{"formula": "RuH(PF3)(ads) → Ru(PF3)(ads) + H(ads) on Al-terminated RuAl(100)", "xc": "optB88-vdW//rev-vdW-DF2", "remark": "this method puts whole depositions too far uphill", "reaction energy with each species adsorbed separately [eV]": 0.34}
{"formula": "the aqueous cleavage of the Si-O bond of Si(OSi(OH)3)2(OH)-OSi(OH)3 (a cluster model of SiO2) by water", "case": "3 further explicit waters, in pure water, associative path", "xc": "LC-ωPBE-D3(BJ)/SMD//B3LYP-D4", "remark": "this method missed its lab check", "ΔG‡ at 25 °C (maximum rise in G from the reactants or any prior minimum) [kJ mol⁻¹]": 81.4, "log10 of the Eyring rate constant per bond (s⁻¹) in pure water at 25 °C": -1.5}
{"formula": "hydrogenated amorphous silicon carbonitride (SiCN:H) with 21% H (modelled as Si46N32C26H28)", "case": "one N2 molecule, at one cell's lowest site, centred 2.18 Å from the nearest atom of the undisturbed glass, closest contact N to H 2.21 Å", "xc": "r²SCAN+rVV10", "remark": "not checked against measurements; the glass is a bond-switching model; for the intact gas, which may also react with the glass", "solution energy E_sol (gas-phase reference, negative = bound) [eV]": 0.17, "solution-energy zero-point correction ΔE_ZPE [eV]": 0.04}
{"formula": "magnesium-doped ZrO2, monoclinic P21/c polymorph, 6.25% cation-site substitution, 3.12% of O sites vacant as compensation", "case": "coherent with the (001) plane of the polar phase at -2% biaxial strain, in its own most stable orientation, one SQS supercell (Zr30Mg2O62)", "xc": "DFT-PBEsol", "remark": "not checked against measurements", "smallest of the three pseudocubic lattice parameters [Å]": 4.955, "intermediate pseudocubic lattice parameter [Å]": 5.123, "longest cell edge in the pseudocubic setting [Å]": 5.378}